First-principles data

| formula | case | functional | remark | core-level Ti 2p3/2 binding-energy shift (relative to Ti bonded to 4 O in gaseous Ti(OEt)4) [eV] |
|---|---|---|---|---|
| hydroxylated anatase TiO2(001) surface (4.7 terminal OH/nm²) | Ti atom (in C6H15O3Ti; bonded to 3 O, and to 2 O of the surface) of the adsorbed product of the step O-H* + Ti(OEt)4 → O-Ti(OEt)3* + EtOH, θ = 0.78 nm⁻² | PBEsol ΔSCF on r2SCAN+rVV10 geometries | not checked against measurements; the real surface's full reconstruction is left out; the product may have lower forms; less sure for a transition metal in a compound | 0.41 |